DFT results

formula; symmetry; system; theory; remark; conduction-band effective mass [m_0]; measured
zinc-blende CdS; F-43m; +1.5% biaxial strain in the (110) plane; PBE; -; 0.12; unstrained CdS (wurtzite, P63mc): electron mass = 0.21 m_e (300 K)
monoclinic N8 Pb1 Si5; Pm, monoclinic; -; GFN1-xTB (tight binding); doubtful; 1.61; -
trigonal Ga1 N3 Sc1 Y1; P3m1, trigonal; +2% uniaxial strain along [11-20]; revPBE; doubtful; 0.35; -
monoclinic Ge1 O8 Si2 Sn1; Pm, monoclinic; +2.4% uniaxial strain along [001]; PBEsol; -; 0.32; -
GaAs; F-43m; on the lattice of GaP; PBEsol; -; 0.29; unstrained GaAs (cubic, F-43m): electron mass = 0.067 m_e (300 K)
rhombohedral ordered In0.2Ga0.8P; R3m, rhombohedral; at 0.5 GPa; SCAN; doubtful: the result may have an error that comes from the set-up or the analysis; 0.21; -
pyrargyrite (silver thioantimonite); R3c, rhombohedral; -; r²SCAN; -; 0.42; -
rhombohedral Al2 O6 Sr1 Ti1; R32, rhombohedral; at 3 GPa; GLLB-SC; doubtful; 3.29; -
willemite-II silicon nitride; -; +1% biaxial strain in the (111) plane, other dimensions held; PBE; doubtful; 0.70; Si3N4 (amorphous): electron mass = 0.5 m_e (film, approximate value)
orthorhombic lithium metasilicate; Cmc21, orthorhombic; -3.6% biaxial strain in the (001) plane; r²SCAN; -; 0.57; -
orthorhombic As2 Ge1 K1 Na1; Ima2, orthorhombic; -; PBE; doubtful; 0.13; -
monoclinic In1 N7 Sc4 Y2; Cm, monoclinic; -2.25% uniaxial strain along [100], other dimensions held; LDA; -; 0.34; -
B3NP2; Imm2; +3% biaxial strain in the (100) plane; GLLB-SC; doubtful; 0.37; -
matlockite PbFCl; -; at 4 GPa; PBE; -; 0.40; -
rhombohedral Al2 Fe1 La1 O6; R32, rhombohedral; -; r²SCAN; not the ground state; 1.62; -
trigonal Ga1 N6 Sc2 Y3; P3m1, trigonal; -; PBEsol; doubtful: the gap is so narrow that the bands may be inverted; 0.24; -